| Formula | Case | Method | Remark | ¹⁷O quadrupolar coupling constant C_Q [MHz] |
|---|---|---|---|---|
| non-crystalline InGaZnO4 formed by cooling at 3 kelvin per picosecond | O atom (bonded to 2 Ga and 1 Zn at 1.84 to 2.05 Å), melt-quench model no. 4, without defects | HSE06 on r2SCAN geometries | such values missed their lab check; a learned potential made the glass | 5.23 |
| amorphous In-Ga-Zn oxide (In:Ga:Zn = 5:1:3) | O atom (bonded to 4 In; 2.94 Å from the defect) at an O vacancy holding two H (charge 0; as two H on metals; the missing O was bonded to 2 In and 1 Zn; nearest metals In at 2.1 Å, In at 2.1 Å, Zn at 2.2 Å, In at 3.2 Å and Zn at 3.2 Å) | LAK on r2SCAN geometries | such values missed their lab check; a learned potential made the glass | -2.34 |